Computed values

Task: estimate the rMS-RPBEl result for the tetragonal Nb8In(110) surface (I4/mmm) (20.8 Å thick film).
Answer: E_vac − EF 4.38 eV

Task: estimate the DFT-r2SCAN result for the monoclinic Ba4Ag2N(010) surface (P21/m) (3.8 Å thick film) (remark: doubtful: the cells may differ in a second way, such as a distortion that only some of them made, so their differences needn't come from the stated change).
Answer: E_vac − EF 2.32 eV

Q: What does DFT-r2SCAN give for the (101) surface of La3V2N6 (I4/mmm) (7.6 Å film)?
A: The E_vac − EF is 2.97 eV.

Task: estimate the r²SCAN+SOC result for the K2NiF4-type Cs2AgF4(100) surface (I4/mmm) (11.1 Å thick film).
Answer: E_vac − EF 5.00 eV

Q: What does optB88-vdW give for the (11-20) surface of Ta2CN (P-6m2) (7.4 Å film)?
A: The E_vac − EF is 4.69 eV.

Q: What does DFT-PBEsol give for the tetragonal Sc2PdCu2(101) surface (P4/mbm) (12.3 Å thick film)?
A: The E_vac − EF is 3.28 eV.

Task: estimate the r²SCAN+SOC result for the trigonal Nb6CN2(10-10) surface (P-31m) (4.6 Å thick film).
Answer: E_vac − EF 3.40 eV

Task: estimate the r²SCAN+SOC result for the hexagonal MgYAu2(10-10) surface (P63/mmc) (12.0 Å thick film).
Answer: E_vac − EF 3.68 eV

Task: estimate the DFT-HSE06 result for the cubic TaRuFeAl(110) surface (F-43m) (4.2 Å thick film) (remark: doubtful).
Answer: E_vac − EF 4.57 eV

Q: What does DFT-r2SCAN give for the tetragonal Co2PdNi(100) surface (I-4m2) (7.3 Å thick film)?
A: The E_vac − EF is 4.64 eV.

Q: What does DFT-PBEsol give for the (10-10) surface of Mg3RhAl3Si2 (P-62m) (17.4 Å film)?
A: The E_vac − EF is 3.95 eV.

Q: What does mBEEF give for the tetragonal Rh4PdGa5(101) surface (P4/mmm) (11.6 Å thick film)?
A: The E_vac − EF is 4.09 eV.

Task: estimate the DFT-HSE06 result for the rhombohedral Ti3InS6(11-20) surface (R-3) (8.7 Å thick film) (remark: doubtful).
Answer: E_vac − EF 4.95 eV

Q: What does r²SCAN+D3(BJ)-ATM+SOC give for the tetragonal LaRhGe(110) surface (I41md) (12.2 Å thick film)?
A: The E_vac − EF is 3.42 eV.

Task: estimate the DFT-HSE06 result for a (10-10) film of Sr2Ag6Sn (about 10 Å thick (on the ordered crystal's own axes), with Cu for the outermost Ag).
Answer: E_vac − EF 2.85 eV

Q: What does r²SCAN+D3(BJ) give for the rhombohedral Hf2ZnC(11-20) surface (R-3m) (6.5 Å thick film)?
A: The E_vac − EF is 3.35 eV.

Task: estimate the WC result for the (110) surface of SnPtGe (F-43m) (8.8 Å film) (remark: doubtful).
Answer: E_vac − EF 4.56 eV

Task: estimate the vdW-DF3-opt2 result for an atomically thin sheet of monoclinic GeSeTe (C2/m) (2 layers thick).
Answer: E_vac − EF 4.91 eV

Q: What does DFT-HSE06 give for the rhombohedral Ca2NiCu(11-20) surface (R3m) (6.1 Å thick film)?
A: The E_vac − EF is 3.20 eV.

Task: estimate the AM05 result for the orthorhombic Rh6Zn5B(001) surface (Immm) (12.2 Å thick film).
Answer: E_vac − EF 4.29 eV

Task: estimate the HSE06+D3(BJ) result for a sheet of SbSe2 (R-3m) (2 layers) (remark: doubtful: the result may have an error that comes from the set-up or the analysis).
Answer: E_vac − EF 5.50 eV

Task: estimate the optB88-vdW result for the tetragonal Sr8Ag(100) surface (I4/mmm) (6.8 Å thick film).
Answer: E_vac − EF 2.67 eV

Task: estimate the N12 result for the monoclinic TaNb2W8(001) surface (C2/m) (13.7 Å thick film).
Answer: E_vac − EF 3.56 eV

Task: estimate the vdW-DF3-opt2 result for the monoclinic Ba4Sr3Ca2(100) surface (C2/m) (9.0 Å thick film).
Answer: E_vac − EF 2.53 eV